Q: What does HSE06 on r2SCAN+rVV10 geometries give for a free-standing (001) film of 6 cation layers cut from non-polar orthorhombic (Pbcn) Hf0.5Zr0.5O2 (indexed on a 5.0 × 5.7 × 5.2 Å cell, Hf and Zr in alternate planes, with 1 H2O taken up on each face per 28 Å² cell) (remark: not checked against measurements; sensitive to the arrangement of H; the k-mesh can miss a band edge)?
A: The E_vac − E_VBM averaged over both surfaces is 7.24 eV, the electron affinity averaged over both surfaces is 1.45 eV and the calculated band gap (counting any surface states) is 5.79 eV.